At the PBEsol+D3(BJ) level, LiBeAs (P4/nmm) ((110) biaxial strain, ε = +0.75%) shows a theoretical minimum direct energy gap of 1.266 eV.

According to PET-MAD-S 1.6 (machine-learned potential), GaBAsSb (R3m) (remark: doubtful: it relaxed to a cell whose proportions differ from the given one's by over 8%) has a lowest zone-center optical phonon frequency (negative if imaginary) of 26.64 cm^-1.

At the PBE+D3(BJ) level, cuprite Cu2O ((111) biaxial strain, ε = +1%) (remark: doubtful: it includes the strain energy of another functional's geometry) shows a total energy per atom referenced to zero strain of 0.494 meV atom⁻¹.

At the DFT-LDA level, HfGeN2 (P4/mmm) shows a V/N of 11.3 Å³/atom.

At the GGA-PBEsol level, Mg3ZnO4 (Pmmm) (ε_[100] = -1%, uniaxial) (remark: without LO-TO splitting) shows a highest optical phonon frequency at Γ of 572 cm^-1.

At the rigid-ion Morse (force field) level, SnGeO4 (Pmn2_1) (-3% (010) biaxial strain, out-of-plane dimension fixed) shows a total energy per atom referenced to zero strain of 35.90 meV atom⁻¹ and a mean biaxial stress (tension positive) of -19.23 GPa.

According to r²SCAN, Ti5NbN6 (P-3m1) has an average DOS within approximately ±0.4 eV of the Fermi level of 0.415 states/eV per atom.

According to GGA-PBEsol, Fe2Pt3Ni3 (P4mm) (ε_[001] = +2%, uniaxial) (remark: doubtful) has a V/N of 12.5 Å³/atom.

At the vdW-DF2 level, Ag2NiGeO4 (Pmm2) ((001) biaxial strain, ε = +1%) shows a net spin moment of 0.13 μB/atom.

According to GGA-PBEsol, PbSiGe6 (Amm2) (-0.8% uniaxial strain along [010]) has a V/N of 25.0 Å³/atom.

According to GGA-PBEsol, ScGaO3 (R3c) (-2% uniaxial strain along [0001]) (remark: doubtful) has a directional harmonic mean hole mass ⟨1/mh*⟩⁻¹ of 1.944 m₀.

At the optB88-vdW level, Sr2ZrTiO6 (P4/mcc) ((001) biaxial strain, ε = +1%) shows a V/N of 13.4 Å³/atom.

At the GGA-PBEsol level, Mg6S3SeTe2 (P3m1) shows a directional harmonic mean hole mass ⟨1/mh*⟩⁻¹ of 0.495 m₀.

According to GGA-PBEsol, CuAl2-type Mo2B has an average DOS within approximately ±0.2 eV of the Fermi level of 0.695 states/eV per atom.

According to PET-MAD-S 1.6+D3(BJ) (machine-learned potential), KAu3S2 (C2/m) ((001) biaxial strain, ε = -0.75%) (remark: doubtful: it relaxed to a cell whose proportions differ from the given one's by over 8%) has a V/N of 24.0 Å³/atom.

According to r²SCAN, Ru2Cu (Fm-3m) has a V/N of 14.8 Å³/atom.

At the PET-MAD-S 1.6 (machine-learned potential) level, ZrTaSiGe (Pmmm) (at 12 GPa) shows a V/N of 16.1 Å³/atom.

According to optB88-vdW, CdI2 (R-3m) has a bulk modulus B of 18 GPa. In the lab, CdI2 (CdI2 type, P-3m1) shows a bulk modulus of 18.04 GPa (298 K, isothermal, Hill average of single-crystal elastic constants, Brillouin scattering).

According to GGA-PBEsol, Cu6GaSn (Pmm2) has a V/N of 13.0 Å³/atom.

At the GGA-PBE level, Al3Ta3N8 (Pm) shows a theoretical minimum direct energy gap of 2.471 eV.

According to GGA-PBE, rutile NiF2 (P4_2/mnm) ((001) biaxial strain, ε = +1.6%) has a directional harmonic mean hole mass ⟨1/mh*⟩⁻¹ of 6.002 m₀ and a largest local spin magnetic moment μ_spin of 1.641 μB. Measurements on unstrained NiF2 (rutile, P42/mnm) find an ordered moment of 2 μB (for Ni).

At the HSE06@PBE level, GaN (Fmm2) shows a theoretical minimum direct energy gap of 2.871 eV. Measurements on GaN (hexagonal, P63mc) find a band gap of 3.4 eV.

At the PET-OMAD-S (machine-learned potential) level, Ti4ZnSnN2 (P-6m2) shows a lowest zone-center optical phonon frequency (negative if imaginary) of 81.60 cm^-1.

According to GGA-PBEsol, Ta3FeS6 (P6_322) (ε_[0001] = -0.5%, uniaxial) has a unit-cell parameter a of 5.667 angstrom, a c of 11.38 angstrom, a volumetric mass density of 8.303 g/cm^3, a mean NN distance of 2.319 angstrom, a shortest Ta nearest-neighbour distance of 2.440 angstrom and a longest Ta–X distance (X = first-shell neighbor) of 2.475 angstrom. In the lab, unstrained Ta3FeS6 (ordered 2s-NbS2 superstructure, P6322) shows a = 5.739, c = 12.289 Å (X-ray powder diffraction).